Simulation summary

Formula & Symmetry & System & Theory & Ionisation energy [eV] \\
\hline
ordered Mg$_{0.8}$Hg$_{0.2}$S (11$\bar{2}$0) surface & R3m & - & r²SCAN & 6.0 \\
CdIn4P4Se & I-4 & (120) surface & r²SCAN+rVV10 & 5.3 \\
K3SbS3 & P213 & (100) surface & r²SCAN+rVV10 & 4.2 \\
Mg2CdZn2Se5 & C2 & (30-1) surface & r²SCAN & 6.2 \\
Mg$_{3}$MoN$_{4}$ (010) surface & Pmn2$_{1}$ & - & r²SCAN+rVV10 & 4.8 \\
Na$_{2}$Se$_{2}$ (10$\bar{1}$0) surface & P6$_{3}$/mmc & - & r²SCAN & 3.6 \\
SnO(SO$_{4}$) & C2/c & (110) surface & r²SCAN & 9.3 \\
GeAsSe (001) surface & Pnna & - & r²SCAN+rVV10 & 5.9 \\
GaAsS3 & Cmc21 & (010) surface & r²SCAN+rVV10 & 5.7 \\
Sr$_{3}$Sc$_{2}$Ge$_{3}$O$_{12}$ (110) surface & Ia$\bar{3}$d & - & r²SCAN & 5.3 \\
ordered In$_{1.5}$Al$_{0.5}$Cl$_{3}$ (110) surface & Cmc2$_{1}$ & - & r²SCAN+rVV10 & 5.9 \\
Sr2MnTeO6 & P21/c & (11-3) surface & r²SCAN & 5.3 \\